DFT results

Experiment gives unstrained AlP (zincblende, F-43m) a band gap of 2.45 eV (298 K, indirect). zinc-blende AlP (F-43m) (+1.5% uniaxial strain along [001]) was studied in HSE, where its calculated bandgap energy equals 2.3 eV.